When the aqueous cleavage of the Ge-Ge bond of GeH2(OH)-GeH3 (a cluster model of germanium) by F⁻ with NH4⁺ (extra explicit H2O: 3, etchant: 1 mol/L, preassociated, mechanism: associative) is calculated with LC-ωPBE-D3(BJ)/SMD//B3LYP-D4 (remark: this method missed its lab check; no saddle was found, so a constrained structure stands in for it), the ΔG of TS1 for Ge-F bond formation at 25 °C with respect to the separate reactants is 45.5 kJ/mol. We ran r2SCAN-D4/SMD//B3LYP-D4 on Ga-As bond oxidation by H2O2 + H3O⁺ (aqueous, Ga(OH)2(H2O)-AsH2 cluster as a model for GaAs) (extra explicit H2O: 3, etchant: 1 M and preassociated, oxidation: multistep) (remark: this method missed its lab check; includes the metal's uptake of water; the metal may hold too few waters) and found that its Gibbs free energy of the first transition state (Ga-O bond formation and H transfer) relative to the separated reactants at 25 °C is -2.7 kJ/mol, its G_rel of the intermediate after coordination of a new non-water ligand to the metal and before bond cleavage (25 °C, reference: separated reactants) is -40.7 kJ/mol and its Gibbs energy of the second transition state relative to the separated reactants (Ga-O forms, As-O forms, Ga-As breaks, O-O breaks and 2 H transfers, 25 °C) is 16.4 kJ/mol. When the aqueous cleavage of the Si-Br bond of Si(SiH3)3-Br (a cluster model of silicon after a halogen's etch) by HF (4 further explicit waters, etchant at 1 mol/L, associative path) is calculated with r2SCAN-D4/SMD//B3LYP-D4 (remark: this method missed its lab check; no saddle was found, so a constrained structure stands in for it; in ωB97M-V/SMD it lies below a neighboring minimum, so is no barrier from that side), the Gibbs free energy of the first transition state (Si-F bond formation and H transfer) relative to the separated reactants at 25 °C is 30.0 kJ/mol. We ran ωB97M-V/SMD//B3LYP-D4 on the aqueous-phase Si-C oxidation of SiF3-CH2SiH3 (cluster model of either SiC or SiCO) by H2SO5 (extra explicit H2O: 3, etchant: 1 M and preassociated, oxidation: multistep) (remark: this method missed its lab check; in ωB97M-V/SMD it lies below a neighboring minimum, so is no barrier from that side) and found that its Gibbs free energy of the first transition state (Si-O bond formation and H transfer) relative to the separated reactants at 25 °C is 61.0 kJ/mol. When F⁻-induced W–O bond scission in the WO3 model cluster WO2(OH)-OWO2OH in water (3 added explicit waters, c(etchant) = 1 mol/L, via initial addition of the new group to the metal) is calculated with PBE0-D3(BJ)/SMD//B3LYP-D4 (remark: this method missed its lab check; includes the metal's uptake of water; the metal may hold too few waters; forms with a further bridge, which can be much lower, were left out), the ΔG of TS1 for W-F bond formation at 25 °C with respect to the separate reactants is -29.7 kJ/mol and the G_rel of the intermediate after coordination of a new non-water ligand to the metal and before bond cleavage (25 °C, reference: separated reactants) is -71.4 kJ/mol. When the Ge-Ge bond of the germanium cluster model GeH(GeH3)(OH)-GeH3 undergoing oxidation by peroxyacetic acid plus HF in aqueous solution (extra explicit H2O: 3, etchant: 1 M and preassociated, oxidation: multistep) is calculated with r2SCAN-D4/SMD//B3LYP-D4 (remark: this method missed its lab check; the vibrations don't confirm a saddle), the Gibbs free energy of the first transition state (Ge-O bond formation and H transfer) relative to the separated reactants at 25 °C is 44.6 kJ/mol. When the oxidative attack of HO2⁻ on the Si–Si bond of the Si(SiH3)F2–SiH3 cluster model of Si in water (6 additional explicit water molecules, 1 M etchant, stepwise oxidation) is calculated with ωB97M-V/SMD//B3LYP-D4 (remark: this method missed its lab check; no saddle was found, so a constrained structure stands in for it), the ΔG of TS1 for Si-O bond formation at 25 °C with respect to the separate reactants is 19.1 kJ/mol. We ran r2SCAN-D4/SMD//B3LYP-D4 on the aqueous cleavage of the Ga-N bond of Ga(OH)2(H2O)-NHGa(OH)2(H2O) (a cluster model of GaN) by HF (3 further explicit waters, etchant at 1 mol/L, a path on which the metal first binds the new group) (remark: this method missed its lab check; includes the metal's uptake of water; the metal may hold too few waters; forms with a further bridge, which can be much lower, were left out) and found that its ΔG of TS1 for Ga-F bond formation at 25 °C with respect to the separate reactants is -11.2 kJ/mol. We ran ωB97M-V/SMD//B3LYP-D4 on the aqueous cleavage of the Si-Si bond of Si(SiH3)F2-SiH3 (a cluster model of silicon) by HF2⁻ (4 further explicit waters, etchant at 1 mol/L, associative path) (remark: this method missed its lab check; no saddle was found, so a constrained structure stands in for it) and found that its ΔG of TS1 for Si-F bond formation at 25 °C with respect to the separate reactants is 34.7 kJ/mol. We ran r2SCAN-D4/SMD//B3LYP-D4 on the aqueous SiF3-OSiF3 + HF2⁻ reaction (Si–O cleavage, SiO2 cluster model) (1 M etchant, 3 more waters treated explicitly, associative channel) (remark: this method missed its lab check; no saddle was found, so a constrained structure stands in for it) and found that its ΔG of TS1 for Si-F bond formation at 25 °C with respect to the separate reactants is 17.5 kJ/mol. When the aqueous cleavage of the In-O bond of In(OH)F(H2O)-OIn(OH)2(H2O) (a cluster model of In2O3) by HF2⁻ (3 further explicit waters, etchant at 1 mol/L, a path on which the metal first binds the new group) is calculated with LC-ωPBE-D3(BJ)/SMD//B3LYP-D4 (remark: this method missed its lab check; includes the metal's uptake of water; the metal may hold too few waters; forms with a further bridge, which can be much lower, were left out), the ΔG of TS1 for In-F bond formation at 25 °C with respect to the separate reactants is -34.2 kJ/mol, the ΔG of the first intermediate (bond unbroken, new non-aqua ligand on the metal) vs. separated reactants at 25 °C is -77.8 kJ/mol, the ΔG(separated reactants → transition state 2) for forming the In–F bond at 25 °C is -35.1 kJ/mol, the relative Gibbs energy ΔG of INT2 (bond uncleaved, incoming non-water group bound to the metal, 25 °C, separated reactants as zero) is -79.3 kJ/mol and the G(TS3, In-O breaking) − ΣG(isolated reactants) at 25 °C is -39.2 kJ/mol. When the aqueous cleavage of the Si-O bond of Si(OSiH3)F2-OSiH3 (a cluster model of SiO2) by OH⁻ (1 further explicit water, etchant at 1 mol/L, associative path) is calculated with ωB97M-V/C-PCM//B3LYP-D4 (remark: this method missed its lab check; in ωB97M-V/SMD it lies below a neighboring minimum, so is no barrier from that side; with so few waters the separated reactants lie too high, so the etchant seems too reactive), the Gibbs free energy of the first transition state (Si-O bond formation and H transfer) relative to the separated reactants at 25 °C is 12.3 kJ/mol. We ran PBE0-D3(BJ)/SMD//B3LYP-D4 on Si–Si bond scission in SiH2F-SiH3 (Si cluster model) by aqueous F⁻ in the presence of NH4⁺ (extra explicit H2O: 3, etchant: 1 mol/L, preassociated, mechanism: associative) (remark: this method missed its lab check; no saddle was found, so a constrained structure stands in for it) and found that its ΔG of TS1 for Si-F bond formation at 25 °C with respect to the separate reactants is 27.2 kJ/mol. We ran PBE0-D3(BJ)/SMD//B3LYP-D4 on the aqueous cleavage of the Si-N bond of Si(NH2)3-N(CH3)SiH3 (a cluster model of SiCN) by HF with H3O⁺ (3 further explicit waters, etchant at 1 mol/L, its parts already together, associative path) (remark: this method missed its lab check; no saddle was found, so a constrained structure stands in for it) and found that its ΔG of TS1 for Si-O bond formation at 25 °C with respect to the separate reactants is -31.8 kJ/mol. We ran r2SCAN-D4/SMD//B3LYP-D4 on the reaction in water in which H2O2, acting with HF, oxidizes the Si–Ge bond of Si(OH)3-GeH3 (a molecular model of SiGe) (extra explicit H2O: 3, etchant: 1 M and preassociated, oxidation: multistep) (remark: this method missed its lab check; in ωB97M-V/SMD it lies below a neighboring minimum, so is no barrier from that side) and found that its Gibbs free energy of the first transition state (Si-O bond formation and H transfer) relative to the separated reactants at 25 °C is 53.7 kJ/mol. When the aqueous cleavage of the In-O bond of In(OH)2(H2O)-OSn(OH)3 (a cluster model of an oxide of In, Ga, Zn or Sn, such as IGZO or ITO) by F⁻ (3 added explicit waters, c(etchant) = 1 mol/L, via initial addition of the new group to the metal) is calculated with ωB97M-V/SMD//B3LYP-D4 (remark: this method missed its lab check; includes the metal's uptake of water; the metal may hold too few waters; forms with a further bridge, which can be much lower, were left out), the ΔG of TS1 for In-F bond formation at 25 °C with respect to the separate reactants is -63.0 kJ/mol and the G_rel of the intermediate after coordination of a new non-water ligand to the metal and before bond cleavage (25 °C, reference: separated reactants) is -105.5 kJ/mol.